Calculated properties

Task: estimate the HISS result for K2LiGaF6 (Fm-3m).
Answer: calculated widest gap near the Fermi level 10.19 eV and calculated gap between filled and empty levels 10.19 eV

Task: estimate the DFT (PBEsol) result for the (0001) surface plane of Ta2WCo9 intermetallic (#164) (12.4-Å-thick slab).
Answer: density of states within about 0.2 eV of the Fermi level 1.258 states/eV per atom

Task: estimate the HSE06 hybrid DFT result for the (11-20) surface plane of YZnAsO (#166) (5.9-Å-thick slab).
Answer: ionization energy 4.55 eV

Task: estimate the MACE-MPA-0 (machine-learned potential) result for Ga incorporated on the Al sublattice (Ga_Al) (5-fold site) in La2Ag2Al3 intermetallic (#12) (1 of 12 replaced).
Answer: substitution energy -0.23 eV

Q: What does DFT (PBEsol) give for NiAg2Cu3Ir intermetallic (#8)?
A: The density of states within about 0.4 eV of the Fermi level is 0.924 states/eV per atom and the energy of mixing from NiAg2Cu4 and NiAg2Ir4 in the Cm structure is 64.77 meV/atom.

Q: What does r2SCAN+SOC give for the (101) surface plane of Mg3RhAg2 intermetallic (#123) (9.1-Å-thick slab)?
A: The calculated band gap is 0.00 eV.

Task: estimate the HSE06+D3(BJ) result for Nb2MoWSe8 (Pmm2).
Answer: volume 19.6 Å³/atom

Task: estimate the r2SCAN meta-GGA result for a neutral As-site vacancy (V_As) (site 5 of 7) in indium gallium aluminum arsenide (InGa5AlAs7) (#160) (cell size N_atoms = 42) (remark: doubtful).
Answer: net spin moment of the cell 0.111 μB and largest spin moment on one atom 0.016 μB

Q: What does HSE06 hybrid DFT give for the (110) surface plane of Ti3Ru intermetallic (#225) (4.4-Å-thick slab)?
A: The net moment is 0.93 μB/atom.

Task: estimate the MS0 result for a neutral Lu-site vacancy (V_Lu) in LuB2C (#55) (32-atom supercell, referenced to the pure elements) (remark: doubtful: it includes the strain energy of another functional's geometry).
Answer: defect formation energy 3.64 eV

Task: estimate the r2SCAN meta-GGA result for the (100) surface plane of Au4Cu3 intermetallic (#139) (4.4-Å-thick slab) (remark: doubtful).
Answer: density of states within about 0.2 eV of the Fermi level 0.341 states/eV per atom

Q: What does HSE06 hybrid DFT give for Be2CdSe3 (Fdd2)?
A: The lattice constant a is 7.802 Å, the lattice constant b is 23.32 Å, the lattice constant c is 10.76 Å, the density is 4.986 g/cm³, the mean distance to the nearest neighbour is 2.295 Å and the shortest distance between two atoms is 2.202 Å.